Computed values

the aqueous cleavage of the Si-O bond of Si(C2H5)(OH)2-OSiH3 (a cluster model of a low-k film or a silane's monolayer) by OH⁻, 3 further explicit waters, etchant at 1 mol/L, associative path | r2SCAN-D4/SMD//B3LYP-D4 (remark: this method missed its lab check; the change with temperature is unreliable) | log10 of the pseudo-first-order Eyring rate constant per bond in s⁻¹ at 80 °C and 1 mol/L etchant 2.6
Pt5AgSi [P4/mmm, tetragonal] | RPBE + Boltzmann transport (remark: the same calculation in r2SCAN missed its lab check) | a-axis phonon-limited resistivity at 373 K 17.9 uOhm cm | electrical resistivity due to phonon scattering at 373 K, current along c 22.4 uOhm cm | direction-averaged phonon-limited resistivity at 373 K 19.2 uOhm cm
SiO2 film on the Si(001) substrate in model 3, Si atom (bonded to 1 H at 1.49 Å and 3 Si at 2.31 to 2.36 Å; 0.9 Å into the Si from the interface) in a stack | HSE06 ΔSCF (remark: atoms' shifts narrowly missed their lab check; one small model of the interface; the frozen core made Si's shifts 12% too large in test molecules) | ΔEB(Si 2p) referenced to the average line position inside the silicon 0.00 eV
SnF(H2O)3⁺ (aq), distorted seesaw, singlet | B3LYP-D4/C-PCM with no outer waters | bond distance between Sn and F 2.040 Å | shortest Sn–Ow bond distance 2.349 Å | max. tin–water bond length r(Sn–Ow) 2.474 Å